{"formula": "barium dimolybdate", "sg": "P-1", "xc": "DFT (r2SCAN)", "energy of formation [eV per atom]": -2.45}
{"formula": "Fe2Pt", "sg": "I4/mmm", "xc": "DFT (r2SCAN)", "energy of formation [eV per atom]": -0.20}